{"formula": "LaAcAg₂As₄", "sg": "Cm", "xc": "r2SCAN+rVV10", "density [g/cm³]": 7.84, "energy above competing phases [meV/atom]": 12, "cohesive energy [eV/atom]": 4.27, "states at Fermi level [per eV per atom]": 0.13}
{"formula": "CrTh₂VS₆", "sg": "P2₁/c", "xc": "DFT-r2SCAN", "theoretical band gap [eV]": 0.7}
{"formula": "LaBe₂H₇", "sg": "P2₁", "xc": "DFT-r2SCAN", "volume [Å³/atom]": 10}
{"formula": "anti-K2NiF4-type Ba₄Sb₂O", "xc": "DFT-HSE06", "theoretical least direct gap [eV]": 1.18, "density [g/cm³]": 5.28, "energy above competing phases [meV/atom]": 5}
{"formula": "Cs₃Mo₂F₉", "sg": "P6₃/mmc", "xc": "r2SCAN+U", "formation energy [eV/atom]": -2.9}
{"formula": "LiVO2", "sg": "Cm", "xc": "DFT-r2SCAN", "volume [Å³/atom]": 9}
{"formula": "lithium borocarbide (LiBC)", "sg": "P6₃/mmc", "xc": "derived from r2SCAN and from AFQMC on cohesion (with the RPA's size correction)", "cohesive energy by AFQMC per volume [eV/Å³]": 0.723}
{"formula": "KAg₃S₂", "sg": "Fd3̄m", "xc": "DFT-r2SCAN", "electronic permittivity by r2SCAN": 5.63}
{"formula": "Mn2GeO4", "sg": "Pbam", "xc": "PBEsol+DMFT at 600 K", "magnetic ions' share of the states at the poorer edge of the gap by DMFT, taken as 0 if there is no gap or a wide band sets it [%]": 0.0, "mean lasting moment of the Mn atoms by DMFT [μB]": 4.8}
{"formula": "Lu₄OsAu₃", "sg": "Im3̄m", "case": "spin-unpolarized", "xc": "DFT-r2SCAN", "density [g/cm³]": 14.94, "cohesive energy [eV/atom]": 5.19, "states at Fermi level [per eV per atom]": 0.58}
{"formula": "NaCr₂O₄", "sg": "C2/m", "xc": "DFT-PBE", "largest atomic moment [μB]": 1.96, "magnetisation [T]": 0.00, "size of the spin polarisation at Fermi level [%]": 0.0, "lead of parallel spins over the best other order [meV per magnetic atom]": -9}
{"formula": "Chevrel-phase TlMo₆Se₈", "xc": "DFT-r2SCAN", "volume [Å³/atom]": 22}
{"formula": "Na2Hf2As2O", "sg": "I4/mmm", "xc": "DFT-r2SCAN", "density [g/cm³]": 6.67, "energy above competing phases [meV/atom]": 97, "cohesive energy [eV/atom]": 4.74, "states at Fermi level [per eV per atom]": 0.36}
{"formula": "α-osmium tetraphosphide", "xc": "r2SCAN+rVV10", "bulk modulus [GPa]": 181}
{"formula": "RbCrZrF₇", "sg": "Amm2", "xc": "r2SCAN+U", "largest atomic moment [μB]": 3.21, "magnetisation [T]": 0.00, "lead of parallel spins over the best other order [meV per magnetic atom]": -8}
{"formula": "CrVO₅", "sg": "P4/n", "xc": "r2SCAN+U+rVV10", "volume [Å³/atom]": 12}